Compound; System; Method; Remark; Total cross section for ionization by electron impact at 12 eV [Å²]; Total cross section for ionization by electron impact at 15 eV [Å²]; Total cross section for ionization by electron impact at 20 eV [Å²]; Total cross section for ionization by electron impact at 30 eV [Å²]; Total cross section for ionization by electron impact at 50 eV [Å²]; Total cross section for ionization by electron impact at 70 eV [Å²]
gaseous YCl2(OEt); name: dichloro(ethoxo)yttrium; binary-encounter-Bethe (BEB) theory on Hartree-Fock orbitals with an ωB97M-V threshold; "not checked against measurements; Hartree-Fock's electronic state may differ from DFT's"; 0.185; 2.17; 6.06; 11.3; 15.8; 16.8